Calculations on the reaction [C6H6N]* + InCp → C5H5* + [C6H6N]In (InCp = (cyclopentadienyl)indium) at a full inhibitor layer of aniline (bound by aniline → C6H6N* + ½ H2; 4.5 per nm²) on clean TiN(100) surface (1.78 nm² supercell) with rev-vdW-DF2//r²SCAN+rVV10 (remark: not checked against measurements; from a constrained structure, not a true saddle; its electronic state is in doubt) yield an activation barrier relative to the adsorbed state of 4.22 eV.